Simulation summary

CoCuInBi (space group Pmn2_1) by r2SCAN+rVV10 => E_form 0.23 eV/atom
K2TeI2Br2 (space group Fmmm) by PET-MAD-S 1.6 (machine-learned potential) => E_form -1.29 eV/atom
ScMnSi (space group P4/nmm) by MACE-MPA-0 (machine-learned potential) => E_form -0.65 eV/atom
Cu4Al2InBS8 (space group C2) by HSE06 => E_form -0.71 eV/atom
LaPdBi2 (space group P4/nmm) by PBEsol => E_form -0.75 eV/atom
SrCuIn3 (space group I4mm) by HSE06 (remark: doubtful: it includes the strain energy of another functional's geometry) => E_form -0.35 eV/atom
Sr2AgZn (space group P4/mmm) by SevenNet-l3i5 (machine-learned potential) => E_form -0.24 eV/atom
HfZrTa2Se8 (space group C2/m), 2D sheet, 1 layer by optB88-vdW (remark: doubtful: it includes the strain energy of another functional's geometry) => E_form -1.02 eV/atom
ZrPtSe4 (space group C2/m), 2D sheet, 1 layer by rev-vdW-DF2 (remark: doubtful: it includes the strain energy of another functional's geometry) => E_form -0.76 eV/atom
RuCo2Rh3Al6 (space group Pmm2) by TM (remark: doubtful: it includes the strain energy of another functional's geometry) => E_form -0.86 eV/atom
Al2B5N7 (space group C2) by r2SCAN => E_form -1.15 eV/atom
CaBe2N2 (space group I4/mcm) by PBEsol => E_form -1.18 eV/atom
HfZrNb2Se6Te2 (space group Pm) by revTPSS (remark: doubtful: it includes the strain energy of another functional's geometry) => E_form -0.98 eV/atom
PtGe2 (space group P2_1/c) by r2SCAN+SOC (remark: doubtful: it includes the strain energy of another functional's geometry) => E_form -0.31 eV/atom
NbNi2Al (space group P4/mmm) by LDA (remark: doubtful: it includes the strain energy of another functional's geometry) => E_form -0.47 eV/atom
ScHfIr2 (space group I4/mmm) by optB88-vdW (remark: doubtful: it includes the strain energy of another functional's geometry) => E_form -1.07 eV/atom
K2In2AsP (space group P-1) by r2SCAN => E_form -0.56 eV/atom
Ag8Au2Sn2BiSb3 (space group Fmm2) by PBEsol => E_form 0.05 eV/atom
Sc5N4 (space group R-3m) by PET-OMAD-S (machine-learned potential) => E_form -1.88 eV/atom
LaTa2Ru3 (space group P4/mmm) by r2SCAN+SOC (remark: doubtful: it includes the strain energy of another functional's geometry) => E_form -0.38 eV/atom
Lu2MoWN6 (space group R3) by SevenNet-0 (machine-learned potential) => E_form -0.98 eV/atom
Mg4LaCePtCu (space group Amm2) by PET-OMat-S (machine-learned potential) => E_form -0.40 eV/atom
SrPdIn (space group Pnma) by HSE06 (remark: doubtful: it includes the strain energy of another functional's geometry) => E_form -0.76 eV/atom
Cd3Hg5O8 (space group P1) by SevenNet-l3i5+D3(BJ) (machine-learned potential) => E_form -0.62 eV/atom
IrRh2CoAl4 (space group R-3m) by LDA (remark: doubtful: it includes the strain energy of another functional's geometry) => E_form -0.94 eV/atom
Ag2Cu2Pd (space group Amm2) by SevenNet-0 (machine-learned potential) => E_form 0.00 eV/atom
MnNi3TeSe3 (space group R3m) by MACE-MPA-0 (machine-learned potential) => E_form -0.30 eV/atom
Ru2CoNi3 (space group P3m1) by r2SCAN (remark: doubtful: it includes the strain energy of another functional's geometry) => E_form 0.14 eV/atom
LaCdIn2Al4 (space group P4/mmm) by r2SCAN => E_form -0.13 eV/atom
CoNiCu2 (space group P-6m2) by SevenNet-l3i5 (machine-learned potential) => E_form 0.08 eV/atom
BiSbTe3 (space group Pmn2_1), 2D sheet, 1 layer by TM (remark: doubtful: it includes the strain energy of another functional's geometry) => E_form -0.10 eV/atom
MoReS4 (space group C2/m) by rev-vdW-DF2 => E_form -0.77 eV/atom